DFT results

Crystal  Symmetry  Method  Polycrystalline shear modulus in the Voigt-Reuss-Hill approximation [GPa]  Hill Young's modulus E_H [GPa]  Poisson's ratio (Hill)  Polycrystalline P-wave velocity [km s⁻¹]  Transverse elastic wave velocity in the polycrystal [km s⁻¹]  Elastic Debye temperature θ_D [K]
Ni₃Co₄Ag  #8  PET-OMat-S (machine-learned potential)  70.95  187.1  0.319  5.374  2.772  407.2